Simulation summary

Q: What does r2SCAN+rVV10 give for wurtzite AlN co-doped with Sr (4.17% of cation sites) and Zr (4.17% of cation sites) (zero stress, one Al44Sr2Zr2N48 special quasirandom structure (SQS)) (remark: this method missed its lab check)?
A: The ε∞ (E ⊥ c) is 4.49 and the out-of-plane optical dielectric constant (parallel to c) is 4.68.

Task: estimate the RPBE result for Ge (Fd-3m) (under a constant hydrostatic pressure of 8 GPa).
Answer: lattice constant a 5.603 Å

Task: estimate the rev-vdW-DF2 with HSE06 band edges result for Cu_i in t-ZrO2 (Δμi = 0 for all elements, relative to the elemental phases) (remark: a lower state may be missing; not checked against measurements).
Answer: midgap formation energy 2.86 eV and thermodynamically stable charge state at EF = E_VBM + Eg/2 1 e

Task: estimate the harmonic transition-state theory on r2SCAN+rVV10//rev-vdW-DF2 result for CH3CH2CH3* dissociation to CH3CH2CH2* + H* on the (110) face of the γ phase of TiAl, Al-terminated (remark: the same calculation in rev-vdW-DF2 missed its lab check on barriers; the slab's lower magnetic state isn't used).
Answer: log₁₀ of the forward rate constant kf (s⁻¹) at 200 °C -2.5, log₁₀ of the forward rate constant kf (s⁻¹) at 300 °C 0.0, log₁₀ of the forward rate constant kf (s⁻¹) at 400 °C 1.8 and log10 of the reactive sticking coefficient at 300 °C -13.0

Q: What does DD-r2SCAN + one-dimensional multiphonon theory with HSE06 coupling give for C_i in beta-Si3N4 (spin magnetic moments of 1 and 0 μB in charge states -1 and -2, respectively, metastable in charge state -1) (remark: from an extrapolated curve; other routes probably dominate; near or past the s-wave limit, so it only shows fast capture; depends on where the coupling is taken; such values missed their lab check badly, and real capture can be far faster)?
A: The σp (direct multiphonon, 300 K, q = -2) is 1.6e-19 cm².

Q: What does B3LYP-D4/C-PCM give for the second transition state in the aqueous cleavage of the Si-H bond of Si(GeH3)F2-H (a cluster model of SiGe) by OH⁻ (3 further explicit waters, etchant at 1 mol/L, associative path; at this point: Si-H breaks)?
A: The d(Si–H) for the bond to the leaving group is 2.739 Å and the magnitude of the imaginary wavenumber is 146 cm⁻¹.

Task: estimate the ωB97M-V/SMD//B3LYP-D4 with no outer waters result for [CoCl(OH)(H2O)3] in water (trigonal bipyramidal, quartet).
Answer: Wiberg bond index (WBI) between Co and Cl 0.31, WBI(Co–OH) 0.38, min. Co–O(aqua) Wiberg bond order (WBO) 0.11 and greatest Co–Ow Wiberg index among the water ligands 0.17

Q: What does DFT-PBEsol give for wurtzite GaN co-doped with Mg (4.17% of cation sites) and Hf (4.17% of cation sites) (single-domain, fully relaxed Ga44Mg2Hf2N48 supercell, one special quasi-random structure) (remark: the same calculation in r2SCAN+rVV10 missed its lab check)?
A: The 33 component of the piezoelectric strain tensor d is 3.6 pm/V, the 31 component of the piezoelectric strain tensor d is -1.8 pm/V, the 15 component of the piezoelectric strain tensor d is -3.4 pm/V and the piezoelectric strain coefficient d33,f of a laterally clamped film, along c is 2.61 pm/V.

Q: What does r2SCAN+rVV10//rev-vdW-DF2 give for SiSiSi(ads) → Si2(ads) + Si(ads) on the Rh(211) surface (remark: the same calculation in rev-vdW-DF2 missed its lab check; an adsorbate's atoms are at most weakly bonded to each other; the barrier may be too low, as DFT didn't follow the whole path; the slab's lower magnetic state isn't used)?
A: The barrier height from the adsorbed reactant to the transition state is 0.63 eV.

Task: estimate the ωB97M-V//ωB97X-D3(BJ) result for the gas-phase dissociative electron attachment e⁻ + GeHF2 → GeF2⁻ + H (remark: not checked against measurements).
Answer: thermodynamic threshold (T = 0 K) 0.22 eV

Task: estimate the r2SCAN+rVV10 result for acetic acid adsorbed on amorphous SiO2 with 4.1 Si-CH3 per nm² (adsorbed as the whole molecule, 0.69 per square nanometre) (remark: one small patch, and a learned potential made the glass; at best metastable, as a reacted form is lower in r2SCAN+rVV10).
Answer: Bader net charge on the adsorbed molecule or its fragments -0.01 e and adsorption-induced vacuum level shift -0.04 eV

Task: estimate the CCSD(T)//ωB97X-D3(BJ) result for the gas-phase dissociative electron attachment e⁻ + GeHMeCl → GeMeCl⁻ + H (remark: not checked against measurements).
Answer: thermodynamic threshold (T = 0 K) 0.83 eV

Task: estimate the r2SCAN+rVV10 on rescaled r2SCAN geometries result for O trapped at a vacancy of Ta in TaN (#187) (O coordinated by 2 Ta and 4 N) (remark: not checked against measurements).
Answer: interstitial O–vacancy binding energy without zero-point correction (positive = attractive) 1.13 eV and vacancy trap binding energy for the oxygen interstitial (attraction positive, r2SCAN ZPVE included) 1.16 eV

Task: estimate the DFT-HSE06 result for Mg_Si in 4H-SiC (lowest-energy configuration for each charge state) (remark: not checked against measurements).
Answer: P_min (q = -1, EF at VBM), lowest principal value of the elastic dipole tensor Pij (P > 0 for expansion) 6.7 eV, middle eigenvalue of the elastic dipole tensor, charge state -1, EF at the valence band maximum (positive for lattice expansion) 12.3 eV and maximum principal elastic dipole, charge -1, EF − E_VBM = 0 (positive for expansion) 14.8 eV

Task: estimate the LAK on r2SCAN geometries result for an In atom (bonded to 4 O and 1 H; to 5 O without the defect; 1.80 Å from the defect) at an O vacancy holding two H (charge +2; as one H on metal and a hydroxyl; the missing O was bonded to 1 In, 1 Ga and 2 Zn; nearest metals In at 1.8 Å, Zn at 2.0 Å, Zn at 2.2 Å, Ga at 2.4 Å and Zn at 3.6 Å) in amorphous multicomponent oxide with In, Ga and Zn cations in a mole ratio of 2:1:1 (remark: such values missed their lab check, which had only other elements; a learned potential made the glass).
Answer: C_Q (e²qQ/h) of ¹¹⁵In 103 MHz

Q: What does HSE06-D3(BJ)//r2SCAN+rVV10 give for the etch step (*Si)3SiF + H(g) → (*Si)2SiHF + *Si• (H• breaking the Si-Si back bond) on F-terminated Si(111) with one F per top-layer Si atom (surface unit cell of 1.15 nm²) (remark: this method missed its lab check on barriers; semilocal DFT tends to lower or remove radicals' barriers; the saddle may be that of another motion)?
A: The barrier height measured from the adsorbed state is 0.04 eV, the relative energy of the transition state, with the separated reactants as zero is 0.02 eV and the maximum energy climb along the reaction path, from any state to a later one is 0.04 eV.

Task: estimate the DFT-r2SCAN result for a Zn atom (bonded to 4 O; 3.10 Å from the defect) at interstitial H (charge -1; as H on metal; nearest metals Ga at 1.6 Å, In at 2.9 Å, Zn at 2.9 Å, In at 3.1 Å and Zn at 3.1 Å) in a-InGaZnO4 (low density, 4.75 g/cc) (remark: such values missed their lab check; a learned potential made the glass; the structure isn't a minimum in HSE06; usually not the lowest form at this charge; includes a lasting rearrangement of the glass).
Answer: ⁶⁷Zn C_Q 18.0 MHz and asymmetry parameter of the nuclear quadrupole interaction 0.66

Task: estimate the DFT-r2SCAN result for an O atom (bonded to 3 Ga; 3.53 Å from the defect) at interstitial H (charge +1; as a hydroxyl; nearest metals Ga at 2.5 Å, Ga at 2.6 Å, Ga at 2.6 Å, Ga at 3.2 Å and Ga at 3.3 Å) in amorphous Ga2O3 (remark: such values missed their lab check; a learned potential made the glass).
Answer: nuclear quadrupole coupling constant C_Q of ¹⁷O 6.26 MHz and asymmetry parameter of the nuclear quadrupole interaction 0.03

Q: What does rev-vdW-DF2 give for an ordered monolayer of the thiol C11H24S (R-SH → RS* + ½ H2, R = undecyl) on bare W(110) (4.72 molecules per nm², 1 per cell) (remark: not checked against measurements)?
A: The grafting energy per molecule from the vapour onto the ungrafted surface (favourable when negative) is -3.21 eV, the ΔE_rxn per unit area (vs uncoated surface + gas, negative if exothermic) is -15.2 eV/nm² and the bare-substrate work function is 5.07 eV.

Task: estimate the scalar-relativistic LDA result for an isolated pair of neutral Zn and Mo atoms (lowest electronic state found, head-on collision, by centre-of-mass energy) (remark: not checked against measurements).
Answer: internuclear separation at closest approach for E = 1000 eV 0.608 Å and internuclear separation at closest approach for E = 3000 eV 0.4321 Å

Q: What does PBEsol on r2SCAN geometries give for slip by 1/6[11-2] on (111) in Ir (#225) (twinning slip on the layer neighbouring an intrinsic stacking fault) (remark: not checked against measurements)?
A: The unstable stacking-fault energy with the perfect crystal as zero, atoms relaxed only normal to the slip plane is 970 mJ/m² and the total fault energy after complete slip with respect to the perfect lattice (normal relaxation only) is 365 mJ/m².

Q: What does BEEF-vdW on rev-vdW-DF2 geometries give for an ordered monolayer of the thiol C4H10S (R-SH → RS* + ½ H2, R = butyl) on bare (0001)-oriented ruthenium surface (5.29 molecules/nm², 1 per cell) (remark: this kind of calculation missed its lab check; such changes were mostly too negative)?
A: The work function shift ΔΦ on coating is -2.26 eV.

Q: What does non-spin-polarized r2SCAN+rVV10//rev-vdW-DF2 give for CH3N(CH3)CH2CHN(CH3)CH3* → CH3N(CH3)CH2CHN(CH2)CH3* + H* on NiSi2(111) (remark: the same calculation in rev-vdW-DF2 missed its lab check; these minima needn't be the lowest)?
A: The Ea,fwd (from the adjacent pre-TS minimum) is 1.087 eV and the barrier of the reverse reaction from the nearest minimum on the product side of the transition state is 0.165 eV.

Task: estimate the DFT-r2SCAN result for crystalline InGaZnO4 (R3m) containing 7.7×10²⁰ cm⁻³ of substitutional Ta on 6.25% of the In positions (ordered uncharged dopants in a crystal with separate gallium and zinc layers, r2SCAN-optimized lattice of the undoped material, spin-orbit effects ignored) (remark: not checked against measurements).
Answer: Ω_cell × rms electron–dopant matrix element Mkk′ for k and k′ 0.60 Å⁻¹ apart at 1.09 eV from the band edge 27 eV Å³